| crystal | case | functional | remark | C_Q(¹¹⁵In) [MHz] | EFG asymmetry parameter η |
|---|---|---|---|---|---|
| amorphous InGaZnO4 (cooled at 3 K/ps) | In atom (bonded to 6 O; 3.43 Å from the defect) at an O vacancy holding two H (charge 0; as two H on metals; the missing O was bonded to 3 Ga; nearest metals Ga at 1.6 Å, Ga at 2.1 Å, Ga at 2.8 Å, Ga at 2.9 Å and Zn at 3.3 Å) | r²SCAN | such values missed their lab check, which had only other elements; a learned potential made the glass; includes a lasting rearrangement of the glass | -157 | 0.67 |